Computed values

## the reaction MoCp2Cl2* + H* → MoCp2Cl* + HCl* on Mo(110)
harmonic transition-state theory on rev-vdW-DF2 results
remark: this method missed its lab check on barriers; the barrier may be far too high, as the path may not begin at the reactant's lowest pose; the path's real top is probably higher; probably too high; only an estimate, as no saddle converged
log10 of the forward rate constant in s⁻¹ (200 °C, per site at unit coverages): -19.8
log10 of the forward rate constant in s⁻¹ (300 °C, per site at unit coverages): -13.7
log10 of the forward rate constant in s⁻¹ (400 °C, per site at unit coverages): -9.4

## a-GaZnO (Ga:Zn = 5:1), O atom (bonded to 3 Ga; 3.52 Å from the defect) at an O vacancy holding two H (charge 0; as two H on metals; the missing O was bonded to 3 Ga; nearest metals Ga at 1.7 Å, Ga at 1.9 Å, Ga at 2.1 Å, Zn at 2.9 Å and Ga at 3.0 Å)
r2SCAN results
remark: such values missed their lab check; a learned potential made the glass
quadrupole coupling C_Q of ¹⁷O: 3.60 MHz
field-gradient asymmetry η: 0.87

## surface of amorphous Al$_{2}$O$_{3}$, initially clean, with HCl adsorbed at an areal density of 7.2 nm⁻², removal of one surface atom as H2O(g), cell area 1.11 nm²
HSE06//r2SCAN+rVV10 results
remark: not checked against measurements; a rebuilt layer, which a real surface needn't reach; an upper bound; one patch of a glass that a learned potential made
removal energy (at the easiest site found, with any ligands taken from the surface): 0.91 eV

## freestanding rutile-type TiO$_{2}$ (P42/mnm) nanosheet with (001) faces and a thickness of 10 cation layers, 2×2 cell, on both faces each of 2 O replaced by 2 Cl, 84 Å² cell
r2SCAN+rVV10 results
remark: not checked against measurements
spacing between cation layers 1 and 2 (counted from the surface, mean of both faces): 1.182 Å
spacing between cation layers 2 and 3 (counted from the surface, mean of both faces): 1.734 Å
spacing between cation layers 3 and 4 (counted from the surface, mean of both faces): 1.281 Å
spacing between cation layers 4 and 5 (counted from the surface, mean of both faces): 1.662 Å
spacing between cation layers 5 and 6 (counted from the surface, mean of both faces): 1.305 Å